First-principles data

1. MnBeO2 [I-42d]: HSE06 hybrid DFT (remark: not the ground state) largest spin moment on one atom 4.520 μB
2. C14H24N2NiO15P4 [C2/c]: DFT-LDA largest spin moment on one atom 1.522 μB
3. GeIrF6 [P-3]: MS-B86bl largest spin moment on one atom 0.277 μB
4. PtVSe3Te [Cm], ε_biax = +2% in the (100) plane: rev-vdW-DF2 largest spin moment on one atom 1.099 μB, energy relative to the unstrained cell 4.742 meV/atom, mean in-plane stress, positive in tension 1.895 GPa
5. CuAg2F4 [Cmce], ε_biax = +1% in the (001) plane: HSE06 hybrid DFT largest spin moment on one atom 0.768 μB
6. NiSrF4 [Cmcm]: SOGGA largest spin moment on one atom 1.702 μB
7. Ge2MnSe4 [C2/m], FM configuration: BEEF-vdW largest spin moment on one atom 3.308 μB
8. ZnVO3 [R-3]: HSE06 hybrid DFT largest spin moment on one atom 1.740 μB